First-principles data

At the r²SCAN level, rhombohedral In4C3 (R-3m) (remark: doubtful: it includes the strain energy of another functional's geometry) shows a formation enthalpy of 0.84 eV/atom. At the HSE level, orthorhombic HfZr2GeO8 (Pmm2) shows a calculated VBM–CBM gap of 2.28 eV.